At the hybrid DFT (HSE06) level, a Mg-for-Pt substitution (next to 3 Pt and 3 Te) in Pt$_{2}$Te$_{3}$ [C2/m, no. 12] (1 in 12) (remark: doubtful: it includes the strain energy of another functional's geometry) shows a substitutional energy of 0.69 eV.
According to DFT (r2SCAN), ordered Cd$_{0.25}$Hg$_{0.25}$Zn$_{0.5}$Se$_{0.625}$S$_{0.375}$ [Pm, no. 6] (remark: doubtful: it includes the strain energy of another functional's geometry) has an enthalpy of formation of -0.65 eV/atom.
According to DFT-PBEsol, a N-for-C substitution in rock-salt NbC (1 in 27) has a mean density of states in a window of roughly ±0.4 eV centred on E$_{F}$ of 0.365 states/eV per atom.
According to DFT (LDA), pyrite-type PbO$_{2}$ [Pa$\bar{3}$, no. 205] (remark: doubtful: it includes the strain energy of another functional's geometry) has an enthalpy of formation of -1.22 eV/atom. Experimentally, PbO2 (tetragonal, P42/mnm) has a formation enthalpy of -277.4 kJ/mol, or -0.9584 eV/atom (298 K).
According to DFT-PBEsol, a B-for-O substitution in Zr$_{6}$NO [P$\bar{3}$1c, no. 163] (1 in 4) has a mean density of states in a window of roughly ±0.4 eV centred on E$_{F}$ of 0.796 states/eV per atom.
At the r²SCAN+SOC level, Hf$_{2}$TiN$_{3}$ (100) [P2$_{1}$/m, no. 11] (16.2 Å film) shows an electron work function of 3.95 eV.
At the r²SCAN+rVV10 level, a Pd-for-Mg substitution in antifluorite Mg$_{2}$Si (1 in 32) (remark: doubtful: it includes the strain energy of another functional's geometry) shows a substitutional energy of 0.67 eV.
At the HSE03 level, the (10-10) surface of MgHfN2 [R-3m] (3.7 Å film) (remark: doubtful: it includes the strain energy of another functional's geometry) shows a surface energy per unit area of 2.16 J/m2.
At the HSE06+D3(BJ) level, a Bi-for-Se substitution (site 2 of 3) in HfPt$_{2}$S$_{3}$Se$_{3}$ [P3m1, no. 156] (1 in 12) (remark: doubtful: it includes the strain energy of another functional's geometry) shows a substitutional energy of 2.81 eV.
At the DFT-PBEsol level, a Mn-for-Ru substitution in RuCoCu$_{2}$ [P4/mmm, no. 123] (1 in 9) shows a mean density of states in a window of roughly ±0.4 eV centred on E$_{F}$ of 1.124 states/eV per atom, a degree of spin polarisation around E$_{F}$ of -30.64 %, a net spin magnetic moment per cell of 20.52 Bohr magnetons and a largest on-site spin moment of 2.880 Bohr magnetons.
According to r²SCAN+rVV10, ScHfCoZn (110) [P4mm, no. 99] (4.5 Å film) has a mean density of states in a window of roughly ±0.2 eV centred on E$_{F}$ of 0.619 states/eV per atom and a largest on-site spin moment of 1.159 Bohr magnetons.
According to DFT (LDA), La$_{3}$Ni$_{7}$Cu$_{2}$ (100) [C2/m, no. 12] (12.3 Å film) has a calculated bandgap of 0.00 eV.
According to DFT (r2SCAN), RuPd$_{5}$GeSi$_{2}$ (110) [Amm2, no. 38] (5.2 Å film) has a mean density of states in a window of roughly ±0.2 eV centred on E$_{F}$ of 0.444 states/eV per atom.
At the DFT (r2SCAN) level, a C-for-O substitution (site 1 of 3) in Ruddlesden-Popper Sr$_{3}$Fe$_{2}$O$_{7}$ (1 in 28) shows a lattice parameter a of 3.859 Å, a c lattice constant of 19.95 Å, a mean dopant-site bond length (CN = 2) of 1.883 Å and a ΔV$_{atom}$/V$_{atom}$ of 0.682 %.
At the PBEsol+DMFT level, a P-for-C substitution (site 1 of 6) in Hf$_{2}$Mo$_{2}$C$_{3}$Si [P3m1, no. 156] (16.7% P) shows a maximum long-time d-shell magnetic moment in the paramagnetic phase of 0.192 Bohr magnetons and a largest instantaneous d-shell magnetic moment of 1.754 Bohr magnetons.
At the rVV10 level, W3S2 [I4/mmm] shows a mean density of states in a window of roughly ±0.4 eV centred on E$_{F}$ of 0.773 states/eV per atom.
According to TM, a neutral vacancy on the K sublattice in KTlTe$_{5}$ [Cm, no. 8] (28-atom cell, from the pure elements) (remark: doubtful: it includes the strain energy of another functional's geometry) has a formation energy E$_{f}$ of 2.64 eV.
According to hybrid DFT (HSE06), a (10$\bar{1}$1) thin film of Ta$_{6}$Mo (about 8 Å thick ({653} on the underlying cubic axes), with V for the outermost Ta) has a calculated bandgap of 0.00 eV.
According to DFT-PBEsol, a Cl-for-O substitution in Ba$_{2}$LaRhO$_{6}$ [Fm$\bar{3}$m, no. 225] (1 in 18) has a largest on-site spin moment of 0.896 Bohr magnetons.
At the HSE03 level, L21 HoCu2In shows a mean density of states in a window of roughly ±0.2 eV centred on E$_{F}$ of 1.680 states/eV per atom, a degree of spin polarisation around E$_{F}$ of -75.93 % and a largest on-site spin moment of 3.449 Bohr magnetons.
At the DFT (r2SCAN) level, a (010) thin film of Ir$_{2}$MnTe$_{6}$ (about 8 Å thick (on the ordered crystal's own axes), with Nb for the outermost Ir) shows a mean density of states in a window of roughly ±0.2 eV centred on E$_{F}$ of 0.439 states/eV per atom, a degree of spin polarisation around E$_{F}$ of 43.00 % and a largest on-site spin moment of 4.159 Bohr magnetons.
At the DFT-PBEsol level, PtNi$_{3}$ (100) [I4/mmm, no. 139] (5.4 Å film) shows an electron work function of 5.18 eV.
According to PET-MAD-S 1.6+D3(BJ) (machine-learned potential), ordered ZrS$_{0.2}$Se$_{1.8}$ [Cm, no. 8] has an isotropic shear modulus μ (Hill approximation) of 23.26 GPa, an isotropic Young's modulus in the Voigt–Reuss–Hill (VRH) scheme of 57.43 GPa, a Γ-point frequency of the computational cell's topmost phonon branch of 296.2 1/cm and a Poisson's ratio (Hill) of 0.235.
At the DFT (r2SCAN) level, a Re-for-Nb substitution in D022 NbAl$_{3}$ (1 in 9) shows a mean density of states in a window of roughly ±0.4 eV centred on E$_{F}$ of 0.213 states/eV per atom.
At the HSE12+SOC level, ordered ZnSe$_{0.4}$Te$_{0.6}$ (100) [Imm2, no. 44] (8.3 Å film) shows an ionization energy of 6.01 eV.
At the hybrid DFT (HSE06) level, a N-for-O substitution (next to 3 Co and 1 Cu) in Cu$_{2}$CoCrO$_{4}$ [C2/m, no. 12] (1 in 16) shows a calculated gap between the highest occupied and lowest unoccupied levels of 0.224 eV and a largest on-site spin moment of 2.825 Bohr magnetons.
According to SevenNet-0 (machine-learned potential), Rh$_{2}$AgZn$_{3}$ [P4/mmm, no. 123] has a volume of 14.8 Å3/atom.
According to SevenNet-l3i5 (machine-learned potential), TiTaCN (11$\bar{2}$0) [R3m, no. 160] (9.2 Å film) has a surface energy per unit area of 2.51 J/m2.
At the HSE12s level, a 2D sheet of SbSeCl [P2$_{1}$/m, no. 11] (2 layers) shows an EA of 4.95 eV.
According to r²SCAN+rVV10, a 2D sheet of Si$_{2}$Se [Cmcm, no. 63] (3 layers) has an ionization energy of 4.78 eV.
At the HSE12s level, Ir$_{4}$Rh [R$\bar{3}$m, no. 166] shows a mean density of states in a window of roughly ±0.2 eV centred on E$_{F}$ of 0.755 states/eV per atom.
According to mBEEF, IrPdSi2 [P21/m] has a mean density of states in a window of roughly ±0.2 eV centred on E$_{F}$ of 0.186 states/eV per atom.